Simulation summary

Task: estimate the transition-state theory on HSE06-D3(BJ)//r2SCAN+rVV10 result for the etch step (*Si)2(*SiH)Si(OH) + H2O(g) → (*Si)2Si(OH)2 + *SiH2 (H2O breaking the Si-Si dimer bond) on Si(100)-(2×1) with one OH and one H on each dimer, all OH on the same side of the dimer row (1.18 nm² slab cell) (remark: r2SCAN+rVV10 missed its lab check on barriers).
Answer: log10 of the reaction rate per free site (s⁻¹) from the gas at 1 Torr and 25 °C -13.2, log10 of the reaction rate per free site (s⁻¹) from the gas at 1 Torr and 250 °C -6.9, log10 of the reaction rate per free site (s⁻¹) from the gas at 1 Torr and 600 °C -3.4, log10 of the rate constant (s⁻¹) from the adsorbed state at 25 °C -12.1, log10 of the rate constant (s⁻¹) from the adsorbed state at 250 °C -1.8 and log10 of the rate constant (s⁻¹) from the adsorbed state at 600 °C 3.7

Task: estimate the rev-vdW-DF2 result for PF3 adsorbed on Rh(111) precovered with 4.0 I per nm² (1.01 nm² cell).
Answer: Bader charge on the adsorbate (net) 0.01 e, work function shift upon adsorption 0.22 eV and wavenumber of the stiffest harmonic adsorbate mode 795 cm^-1

Task: estimate the optB88-vdW//rev-vdW-DF2 result for the reaction SiICH2CHCH2* → SiCH2CHCH2* + I* on Si-terminated PtSi(011) (axes b < a < c) (remark: not checked against measurements).
Answer: reaction energy with each species adsorbed separately -0.14 eV

Q: What does scalar-relativistic Hartree-Fock give for the isolated neutral As–As diatomic system (energies in the center-of-mass system, classical scattering by the repulsive branch of the lowest state identified) (remark: not checked against measurements)?
A: The σ_MT(E = 100 eV) is 3.98 Å², the σ_MT(E = 300 eV) is 2.45 Å², the σ_MT(E = 1000 eV) is 1.37 Å² and the σ_MT(E = 3000 eV) is 0.711 Å².

Task: estimate the rev-vdW-DF2 result for the band of the C-C stretch of CH3 bonded to C (mixed with the rock of CH3 bonded to C; skeletal bend at S bonded to C and three Ru; one mode per cell) at the reacting site after the step EtSH → SEt* + H* (EtSH dissociates at a bond to H) on bare (0001)-oriented Ru (1.0 nm² per periodic cell) (remark: the product may have lower forms).
Answer: mean internuclear distance r of the bonds taking part in the stretch 1.516 angstrom

Q: What does r²SCAN give for a missing As atom (VAs) in zinc-blende GaAs (F-43m) (energetically preferred configuration in each charge state)?
A: The relaxation volume in charge state +3 with the Fermi level at the valence band maximum is 25.5 Å^3, the relaxation volume (charge state +3, electron reservoir at the CBM) is 78.7 Å^3, the sensitivity of the defect formation energy to biaxial tensile strain in the (001) plane, charge state +3, electron chemical potential at the VBM is -132 meV/% and the strain derivative of the defect formation energy under uniaxial tension along [110], charge state +3, Fermi level at the VBM is -65 meV/%.

Task: estimate the LAK on r2SCAN geometries result for an O atom (bonded to 4 Zn; 2.38 Å from the defect) at interstitial H (charge +1; as a hydroxyl; nearest metals Zn at 2.3 Å, Zn at 2.4 Å, Zn at 2.4 Å, Zn at 2.5 Å and Zn at 2.9 Å) in amorphous oxide of In and Zn in the atomic ratio 1:5 (remark: such values missed their lab check; a learned potential made the glass; includes a lasting rearrangement of the glass; the sign means little, as η is near 1).
Answer: ¹⁷O quadrupole coupling C_Q (eQV_zz/h) -1.94 MHz

Task: estimate the PBE0-D3(BJ)//ωB97X-D3(BJ) result for the gas-phase electron–RuF2(CO) collision process yielding the RuF(CO)⁺ fragment ion, a neutral F atom and 2 free electrons (remark: not checked against measurements; a ground state's spin is unsure).
Answer: 0 K thermochemical limit for the reaction 12.95 eV

Task: estimate the RPBE-D3//r2SCAN+rVV10 result for AlCl3 adsorbed on fluorinated bixbyite Y2O3(111), with 9.3 F per nm² (coverage 0.52 per nm², intact) (remark: not checked against measurements; one of several forms of this termination; counts from the monomer, though the vapour can be largely dimers).
Answer: energy of adsorption, negative when adsorption is favorable -2.54 eV

Task: estimate the transition-state theory on HSE06-D3(BJ)//r2SCAN+rVV10 result for WCl5 adsorbed on methylated amorphous SiO2 with 2.8 Si-CH3/nm² and 1.4 OH/nm² (model of SiOCH) (in-plane cell area 1.45 nm²) (remark: not checked against measurements; one patch of a glass that a learned potential made; the slab may have a lower form).
Answer: Arrhenius activation energy of molecular desorption at 250 °C 0.92 eV, log10 of the molecular desorption rate constant in s⁻¹ at 150 °C 6.7, log10 of the molecular desorption rate constant in s⁻¹ at 250 °C 8.8, log10 of the molecular desorption rate constant in s⁻¹ at 350 °C 10.2 and log10 of the molecular desorption rate constant in s⁻¹ at 450 °C 11.2

Task: estimate the r2SCAN+rVV10 result for wurtzite-structure Al0.67Sc0.33N with 16.7% of its cation sites occupied by In (zero external stress, single Al24Sc16In8N48 SQS cell, concerted ferroelectric switching via layered hexagonal geometry) (remark: not checked against measurements).
Answer: ferroelectric switching barrier 122.8 meV per formula unit, energy difference between the reversed and initial states at fixed dopant positions 2.5 meV per formula unit and ferroelectric polarization P_s along c, half of the total reversal 2P_s 109.0 μC cm⁻²

Q: What does transition-state theory on optB88-vdW//r2SCAN+rVV10 give for acetone adsorbed on amorphous Al2O3 film surface with an areal OH density of 7.2/nm² (10 Pa gas pressure, 1.11 nm² cell) (remark: not checked against measurements; includes a surface proton's move; one patch of a glass that a learned potential made; the slab has a lower form)?
A: The log10 of the fractional coverage of physisorbed or chemisorbed intact molecules in equilibrium with the gas at 250 °C, not counting reactions is -3.6.

Task: estimate the r2SCAN+rVV10//rev-vdW-DF2 result for solid Al2(C2H7N2)2(Me)4 (C2H7N2 has SMILES CN(C)[NH-]) (1-formula-unit primitive cell of a hypothetical P-1 molecular crystal, packed as in the analogous Ga compound) (remark: the same calculation in rev-vdW-DF2 missed its lab check on differences between like compounds; melting and decomposition are ignored; a very soft mode may overstate the entropy and pressure).
Answer: base-10 logarithm of the vapor pressure in Pa at 25 °C -0.9, base-10 logarithm of the vapor pressure in Pa at 75 °C 1.7, base-10 logarithm of the vapor pressure in Pa at 125 °C 3.6 and T_sub at a vapor pressure of 1 Torr 358 K

Task: estimate the LAK on r2SCAN geometries result for an O atom (bonded to 2 In and 1 Ga at 1.84 to 2.15 Å) (the higher in coupling of 2 such) in amorphous In-Ga-Zn-O (In:Ga:Zn = 3:1:1) (defect-free quenched configuration #2) (remark: such values missed their lab check; a learned potential made the glass).
Answer: ¹⁷O quadrupole coupling C_Q (eQV_zz/h) 3.86 MHz

Q: What does r²SCAN give for an O atom (bonded to 1 In, 1 Ga and 1 Zn; 3.74 Å from the defect) at interstitial H (charge -1; as a hydroxyl; nearest metals Zn at 2.3 Å, In at 2.5 Å, In at 2.6 Å, In at 2.7 Å and In at 2.9 Å) in amorphous InGaZnO4 quenched at 270 K/ps (remark: not checked against measurements; a learned potential made the glass; metals trap two of the electrons, and in HSE06 such forms are almost never as stable as charge +1; without the cell's charged background, about 0.2 eV higher per unit of positive charge; with the core hole its sign may differ)?
A: The initial-state contribution to the O 1s binding energy shift from the average over O atoms in the defect-free film is -0.41 eV and the initial-state chemical shift of the O 1s XPS binding energy from the same atom's defect-free value is -0.24 eV.

Task: estimate the ωB97M-V//ωB97X-D3(BJ) result for gaseous AlCl(AsH3) (name: (arsine)chloroaluminium).
Answer: aluminum 3p content of the orbital containing the added electron in the relaxed negative ion 67 %, hydrogen 1s content of the orbital containing the added electron in the relaxed negative ion 12 %, arsenic 4p content of the orbital containing the added electron in the relaxed negative ion 9 %, residual weight of the relaxed anion's extra-electron orbital after projecting out the occupied free-atom shells 7 % and rms radius of the added electron's orbital at the anion equilibrium geometry 2.6 angstrom

Q: What does ωB97M-V without VV10//ωB97X-D3(BJ) give for gaseous AlCl(OH) (name: chloro(hydroxo)aluminium)?
A: The permanent dipole moment is 2.80 D.

Q: What does RPBE on rescaled r2SCAN geometries give for a suspended (100)-oriented film, 0.64 nm in thickness, of N1 Ti1 (Fm-3m) (thickness: 3 atomic layers, adsorbate: Cl (ordered, top side only), coverage: 5.6 atoms/nm²) (remark: this method missed its lab check on elements' work functions)?
A: The electron work function W, mean of the top and bottom sides is 4.18 eV.

Q: What does HISS give for a regular Si-O bond near the interface of HfO2/SiO2 on Si(001) (1.7 Å into the amorphous SiO2 from interface 1, the upper (001) face of Si against SiO2, total charge 0, reaction: among the atoms of Si-O + H2O, a step that breaks Hf-O and O-H and forms O-H and Si-O) (remark: one path at one site in one model; an end point may not be fully relaxed; not checked against measurements)?
A: The ΔE_rxn is 2.53 eV.

Q: What does transition-state theory on r2SCAN+rVV10 give for the reaction N-H* + MoCl5 → N-MoCl4* + HCl at a full inhibitor layer of CF3C2H4SH (bound by CF3C2H4SH + NH2* → C3H4SF3* + NH3; 3.4 per nm²), less one molecule per cell, on a-Si3N4 with an areal density of 4.3 per nm² for NH2 and 4.3 per nm² for NH (10 Pa gas pressure, 1.16 nm² cell) (remark: not checked against measurements; from a constrained structure, not a true saddle; its edge-sharing tetrahedra may be unusually reactive; one patch of a glass that a learned potential made; the reference layer relaxed to a lower form; the slab has a lower form; with estimated vibrations)?
A: The Arrhenius activation energy for reaction from the adsorbed state (400 °C) is 0.93 eV, the base-10 logarithm of the Arrhenius A factor for reaction from the adsorbed precursor state in s⁻¹ at 400 °C is 12.4, the log10 of the rate constant from the adsorbed state in s⁻¹ at 400 °C is 5.5 and the log10 of the probability of reaction per gas-surface collision at 400 °C is -5.2.

Task: estimate the r2SCAN+rVV10 result for the 180° domain wall on (11-20) in wurtzite Zn0.833Mg0.167O (the armchair inversion boundary, one random arrangement of 240 sites).
Answer: l_av(Zn), domain interior 1.969 angstrom, l_av(Mg), domain interior 1.959 angstrom, average bond length of Zn at the domain wall 1.968 angstrom and average bond length of Mg at the domain wall 1.956 angstrom

Task: estimate the LAK on r2SCAN geometries result for an O atom (bonded to 3 Ga; 2.48 Å from the defect) at interstitial H (charge -1; as H on metal; nearest metals Ga at 1.7 Å, Ga at 2.0 Å, Ga at 2.5 Å, Zn at 2.9 Å and Ga at 3.1 Å) in amorphous oxide of Ga and Zn in the atomic ratio 5:1 (remark: such values missed their lab check; a learned potential made the glass; usually not the lowest form at this charge).
Answer: ¹⁷O quadrupole coupling C_Q (eQV_zz/h) 5.61 MHz

Task: estimate the ωB97X-D3(BJ) result for gaseous GeFCl2 (name: dichlorofluorogermyl radical).
Answer: Ge–F distance 1.733 angstrom, distance between the central Ge atom and a coordinating Cl atom 2.136 angstrom, Cl–Ge–Cl valence angle 110 ° and angle subtended at Ge by Cl and F 106 °

Q: What does r²SCAN give for Ba1 Ge3 Ir1 (I4mm) (relaxed using the r2SCAN functional)?
A: The areal ballistic conductance for transport normal to the (001) plane is 0.413 ×10¹⁵ S/m², the areal ballistic conductance for transport normal to the (100) plane is 0.318 ×10¹⁵ S/m², the areal ballistic conductance for transport normal to the (110) plane is 0.308 ×10¹⁵ S/m², the areal ballistic conductance for transport normal to the (101) plane is 0.351 ×10¹⁵ S/m² and the areal ballistic conductance for transport normal to the (111) plane is 0.326 ×10¹⁵ S/m².